Co2NiAg (I4/mmm), Au substituting for Co, 1 in 18 by DFT-r2SCAN => N(E) within ~0.4 eV of EF 0.883 states/eV per atom, spin polarization ratio near the Fermi energy -69.93 %, net magnetic moment of the simulation cell (spin only) 38.1 Bohr magnetons, maximum atom-resolved spin moment 2.045 Bohr magnetons
Ca2Mg25Sc18Ru9 (#6), well-separated dopants by optPBE-vdW => N(E) within ~0.4 eV of EF 0.492 states/eV per atom